First-principles data

| compound | space group | system | functional | remark | result |
|---|---|---|---|---|---|
| PdPt5 | Cmmm | sheared by +4.5% between the [001] and [100] axes | HSE06 | - | calculated VBM–CBM gap 0.00 eV |
| As2BGa | R3m | - | MACE-MPA-0 (machine-learned potential) | without LO-TO splitting | highest optical phonon frequency at Γ 383 cm-1 |
| Br2HfI4Tl2 | C2/m | - | TM | - | E_form -1.15 eV/atom |
| CuGaScTi | P4mm | - | MACE-MPA-0 (machine-learned potential) | doubtful: it relaxed to a cell whose proportions differ from the given one's by over 8% | G_VRH 37.34 GPa; modulus of elasticity (Hill average) 98.35 GPa; C11 132.8 GPa; C12 52.81 GPa; C13 83.05 GPa; C33 102.4 GPa |
| C2MoSi | Pmn2_1 | - | HSE06 | - | calculated VBM–CBM gap 0.00 eV |
| CsF6RbSn2 | Amm2 | - | PET-MAD-S 1.6 (machine-learned potential) | - | V/N 22.4 Å³ per atom |
| Pb2S3SeSn2 | Cm | - | r²SCANh | - | calculated VBM–CBM gap 0.62 eV |
| Ni2Ti3W | P4/mmm | - | LDA | doubtful: it includes the strain energy of another functional's geometry | E_form -0.26 eV/atom |